Simulation summary

## Re at the fcc Cu Σ5 (310)[001] symmetric tilt GB, substitutional at the most open Cu site, one solute per 0.81 nm²
DFT (r2SCAN) results
remark: this method missed its lab check
segregation energy from a substitutional site in bulk Cu (negative if bound): -0.39 eV